First-principles data

1. nickel(II) telluride (NiTe) (space group No. 166), +1% [1-100] uniaxial strain: r2SCAN+D3(BJ) mean transverse strain -0.321 %
2. Al2LuSi2 (space group No. 164), -0.8% (0001) biaxial strain: DFT-r2SCAN volume 19.0 Å³ per atom